First-principles data

* loss of one O atom from adsorbed OCHCH2CO to the Ir(100) surface, leaving CHCH2CO* and O*: rev-vdW-DF2 carbon-oxygen distance in the activated complex (bond being broken) 2.06 Å, imaginary frequency of the transition state (magnitude, rigid slab) 358 cm^-1, transition-state net Bader charge of the adsorbate -0.91 e, change in forward activation energy on including zero-point energy -0.05 eV
* CH3OH(ads) → CH3(ads) + OH(ads) on Ru(0001) at a p-cymene precoverage of 0.6 nm⁻², 1.59 nm² cell, cymene: p-cymene: rev-vdW-DF2 carbon-oxygen distance in the activated complex (bond being broken) 2.21 Å, imaginary frequency of the transition state (magnitude, rigid slab) 432 cm^-1, transition-state net Bader charge of the adsorbate -0.38 e, change in forward activation energy on including zero-point energy -0.17 eV